Calculated properties

SnTa4Hf2Sc4C8 (P2/m), compare: mixture | PBEsol | E_g (PBEsol) 0.00 eV
HfZnO3 (R-3c), compare: mixture | PBEsol | E_g (PBEsol) 3.43 eV
Al2BeSiO6 (Pna21), compare: mixture | PBEsol | E_g (PBEsol) 5.86 eV
Zn2Ca6As2Se5 (R-3m), compare: mixture | PBEsol | E_g (PBEsol) 0.81 eV
Hf3ScP4 (Pm-3m), compare: mixture | PBEsol | E_g (PBEsol) 0.00 eV
AgAl4O7 (C2/m), compare: mixture | PBEsol | E_g (PBEsol) 0.46 eV
Sc2Os (I4/mmm), compare: mixture | PBEsol | E_g (PBEsol) 0.00 eV
PtMg5Ca18O24 (P-1), compare: mixture | PBEsol | E_g (PBEsol) 1.63 eV